Crystal & Case & Functional & Remark & Result \\
\hline
gaseous ZnCl2(AsH3)⁺ & doublet, in loosely held pieces, cation of: (arsine)dichlorozinc & ωB97X-D3(BJ) & DFT may falsely share the charge between the ion's pieces & minimum internuclear distance r_min(Zn–Cl) 2.056 Å; r(Zn-As) 4.155 Å \\
gaseous ZnCl2(SMe2)⁻ & doublet, anion of: dichloro(dimethyl sulfide)zinc & ωB97X-D3(BJ) & - & minimum Zn–Cl distance between central atom and ligand 2.317 Å; longest centre–ligand distance r_max(Zn–Cl) 2.338 Å; r(Zn-S) 2.670 Å; θ_Cl-Zn-Cl 113 degrees; θ_min(Cl–Zn–S) 90 degrees; θ_max(Cl–Zn–S) 93 degrees \\